Compound & Space group & Theory & Result \\
\hline
Sr2Li2CoO2S2 & I4/mmm & PBEsol & elastic modulus C$_{13}$ 40.67 GPa; elastic modulus C$_{33}$ 99.95 GPa; elastic modulus C$_{44}$ 41.12 GPa; maximum site-projected spin moment 1.623 μB; polycrystalline Poisson's ratio ν (Hill average) 0.245; longitudinal acoustic velocity (polycrystalline average) 5.726 km/s \\
strontium copper germanide (SrCuGe) & P6$_3$/mmc & HSE06 & V/N 23.9 Å³/atom \\